First-principles data

With r2SCAN, we obtain for Ni4Pd11In in I4/mmm, #139 a ρ of 11.11 g/cm³, an energy relative to competing phases of 19 meV/atom, a cohesive energy Ec of 4.26 eV per atom and a density of states at the Fermi energy of 0.81 per eV per atom.

With r2SCAN, we obtain for Y3Fe2Co4Si6 in C2/m, #12 a ρ of 5.91 g/cm³, an energy relative to competing phases of 11 meV/atom, a cohesive energy Ec of 5.26 eV per atom and a density of states at the Fermi energy of 0.42 per eV per atom.

Calculations on K2BaTiS5 in P21, #4 with rev-vdW-DF2 yield a ρ of 3.15 g/cm³.

Calculations on BaGa4C5 in P-1 with r2SCAN+rVV10 yield a ρ of 4.96 g/cm³, an energy relative to competing phases of 52 meV/atom, a cohesive energy Ec of 5.50 eV per atom and a density of states at the Fermi energy of 0.17 per eV per atom.